Compound  Symmetry  Method  Ratio of the second-greatest to the greatest of the three principal plasma energies  Share of sunlight that a flat surface absorbs [%]  Transmittance of daylight through a film 10 nm thick [%]  Plasmonic quality −ε1/ε2 at 633 nm  Reflectance at 633 nm [%]  Contrast of the reflectance between polarisations at 633 nm [points]
La2Pd15Au2  R-3m, #166  r2SCAN  1  38  24  0.14  56  10